Calculated properties

| crystal | system | theory | remark | result |
|---|---|---|---|---|
| bare W(110) | reaction HfCl4 → HfCl3* + Cl* at a full inhibitor layer of 1,2-ethanedithiol (bound by ethanedithiol → C2H5S2* + ½ H2; 3.4 per nm²), less one molecule per cell,, 1.48 nm² cell | optB88-vdW//r²SCAN+rVV10 | not checked against measurements | reaction energy with the products still adsorbed, referenced to the separated reactants -1.96 eV |
| amorphous SiO2 film surface with an areal OH density of 4.1/nm² | reaction O-[C3H9Si]* + Ni(dmap)2 → O-Ni(dmap)* + [C3H9Si]dmap (Ni(dmap)2 = bis(1-dimethylamino-2-propoxo)nickel) at a full inhibitor layer of (dimethylamino)trimethylsilane (bound by SiMe3(NMe2) + H* → SiC3H9* + C2H7N; 2.8 per nm²), less one molecule per cell,, cell footprint 1.45 nm² | rev-vdW-DF2//r²SCAN+rVV10 | not checked against measurements; its electronic state is in doubt; one patch of a glass that a learned potential made; the slab has a lower form | reaction energy with the products still adsorbed, referenced to the separated reactants 1.77 eV |
| AlN(0001), with NH2 on three in four of the top Al atoms and NH3 on the rest, carrying the product of N-H* + Ru(EtCp)(dmpd) → N-Ru(EtCp)* + Hdmpd | reaction Ru(EtCp)* + H2 → RuH* + EtCpH, cell footprint 1.00 nm² | optB88-vdW//r²SCAN+rVV10 | not checked against measurements; a structure isn't fully relaxed; the polar slab has an unscreened field; the precursor's own reaction is doubtful | ΔE_rxn (separated reactants → separated products) 3.14 eV; energy required to desorb the gaseous product 2.27 eV |
| OH-terminated hexagonal La2O3(0001) at a coverage of 10.0 OH nm⁻² | reaction MoO2Cl2 → MoO2Cl* + Cl* at a full inhibitor layer of butanethiol (bound by BuSH + OH* → C4H9S* + H2O; 5.8 per nm²), less one molecule per cell,, cell footprint 1.20 nm² | r²SCAN+rVV10 | not checked against measurements; in the adsorbed product the ligand only bridges to the surface; the slab has a lower form; the surface has many forms, and lower ones may exist | reaction energy with the products still adsorbed, referenced to the separated reactants -0.72 eV |
| bare Ru(0001) | reaction Ru(EtCp)2 → C14H17Ru* + H* (by C-H scission; Ru(EtCp)2 = bis(ethylcyclopentadienyl)ruthenium) at a full inhibitor layer of imidazole (bound by imidazole → C3H3N2* + ½ H2; 4.4 per nm²), 1.57 nm² cell | r²SCAN+rVV10 | not checked against measurements; the inhibitors move aside, over an unknown barrier | reaction energy with the products still adsorbed, referenced to the separated reactants 0.99 eV |
| a-Al2O3 surface covered with fluorine at 7.2 atoms/nm² | reaction F* + MoCl5 → Cl* + MoFCl4, cell footprint 1.11 nm² | rev-vdW-DF2//r²SCAN+rVV10 | not checked against measurements; one patch of a glass that a learned potential made; other bonds change too; the slab has a lower form | reaction energy with the products still adsorbed, referenced to the separated reactants -1.27 eV; ΔE_rxn (separated reactants → separated products) 1.23 eV; energy required to desorb the gaseous product 2.49 eV |
| TiN(100) (clean surface) | reaction [CH3O]* + Mo(cht)(CO)3 → [CH3O]Mo(cht)(CO)2* + CO (Mo(cht)(CO)3 = tricarbonyl(cycloheptatriene)molybdenum) at a full inhibitor layer of trimethoxy(propyl)silane (bound by Si(nPr)(OMe)3 → SiC5H13O2* + CH3O*; 1.7 per nm²), cell footprint 1.78 nm² | r²SCAN+rVV10 | not checked against measurements; a spectator ligand has slipped on or left its metal | reaction energy with the products still adsorbed, referenced to the separated reactants 0.89 eV |
| Ge(100) (2×1) reconstructed surface with every dimer atom capped by one H | reaction Ge-H* + PH2(tBu) → Ge-PH(tBu)* + H2 (PH2(tBu) = (tert-butyl)phosphine), cell footprint 1.28 nm² | r²SCAN+rVV10 | not checked against measurements | reaction energy with the products still adsorbed, referenced to the separated reactants -0.51 eV; ΔE_rxn (separated reactants → separated products) -0.47 eV; energy required to desorb the gaseous product 0.03 eV |
| Mo(110) (clean surface) | reaction [C6H13S]* + MoCl5 → Cl* + [C6H13S]MoCl4* at a full inhibitor layer of hexanethiol (bound by HexSH → C6H13S* + ½ H2; 5.9 per nm²), less one molecule per cell,, cell footprint 1.54 nm² | optB88-vdW//r²SCAN+rVV10 | not checked against measurements; the reference layer relaxed to a lower form | reaction energy with the products still adsorbed, referenced to the separated reactants -3.94 eV |
| amorphous Si3N4 with 4.3 NH2 and 4.3 NH per nm², carrying the product of N-H* + Ru(EtCp)(NC4H4) → N-Ru(EtCp)* + pyrrole | reaction Ru(EtCp)* + H2 → RuH(EtCp)* + H* (with that H on an atom that held the fragment), cell footprint 1.16 nm² | optB88-vdW//r²SCAN+rVV10 | not checked against measurements; its edge-sharing tetrahedra may be unusually reactive; one patch of a glass that a learned potential made; the precursor's own reaction is doubtful; the slab has a lower form | reaction energy with the products still adsorbed, referenced to the separated reactants -0.14 eV |
| amorphous Ta2O5 film surface with an areal OH density of 4.7/nm² | reaction Ru(PhEt)(Et-chd) → RuC8H12* + C8H10* (and then C8H10 leaves to the gas; Ru(PhEt)(Et-chd) = (1-ethyl-1,4-cyclohexadiene)(ethylbenzene)ruthenium), cell footprint 1.27 nm² | optB88-vdW//r²SCAN+rVV10 | not checked against measurements; one patch of a glass that a learned potential made; the slab has a lower form | reaction energy from the separated reactants to the adsorbed products, with the surface annealed -0.69 eV; energy of the separated products relative to the separated reactants, with surface annealing 0.16 eV; energy required to desorb the gaseous product 0.85 eV |
| Si0.5Ge0.5(100), with OH on each dimer's Si and H on its Ge, on alternate sides of the row | reaction Ru(tmm)(CO)3 → Ru(tmm)(CO)2* + CO (Ru(tmm)(CO)3 = tricarbonyl(trimethylenemethane)ruthenium), 1.22 nm² cell | rev-vdW-DF2//r²SCAN+rVV10 | not checked against measurements; one random arrangement of the alloy | reaction energy with the products still adsorbed, referenced to the separated reactants 0.71 eV; ΔE_rxn (separated reactants → separated products) 0.98 eV; energy required to desorb the gaseous product 0.27 eV |